First-principles data

Task: estimate the r2SCAN result for LaMnGe3 (P6_3/mmc, no. 194).
Answer: N_5d(E_F) of La in states/(eV·La atom) 0.34, N_4f(E_F) of La in states/(eV·La atom) 0.13, N_3d(E_F) of Mn in states/(eV·Mn atom) 0.51, N_4s(E_F) of Ge in states/(eV·Ge atom) 0.074 and N_4p(E_F) of Ge in states/(eV·Ge atom) 0.27